SrLa₂TiO₆ (No. 155); DFT (PBEsol) (remark: doubtful); direction-averaged hole mass mh (harmonic mean) 3.789 m_0
Cd₂Zn₃S₅ (No. 160), +2.4% biaxial strain parallel to (0001); DFT (PBEsol); direction-averaged hole mass mh (harmonic mean) 0.380 m_0; strain energy Es 8.369 meV atom⁻¹; mean in-plane stress (negative in compression) 2.715 GPa
K₂O (potassium monoxide) (No. 225); DFT (LDA) (remark: doubtful); direction-averaged hole mass mh (harmonic mean) 3.566 m_0
GeBiSbTe₄, nanosheet, both in-plane lattice constants changed by +1%; DFT (PBEsol); direction-averaged hole mass mh (harmonic mean) 0.414 m_0; strain energy Es 1.425 meV atom⁻¹; average in-plane stress (tensile positive) 1.063 N/m